## Th₂RhAu in Amm2
r²SCAN results
net magnetic moment: 0.00 μB/atom

## Sr2PdTl in Fm-3m
r²SCAN results
net magnetic moment: 0.00 μB/atom